[PBEsol] davemaoite (CaO3Si) (space group Pm-3m): bulk modulus B = 231 GPa; vs experimental value: bulk modulus 236 GPa (cubic perovskite, 300 K, isothermal, third-order Birch-Murnaghan fit, P-V equation of state)
[EAM (force field)] ZrTa (space group P-3m1) (remark: doubtful: it relaxed to a cell whose proportions differ from the given one's by over 8%): bulk modulus B = 111 GPa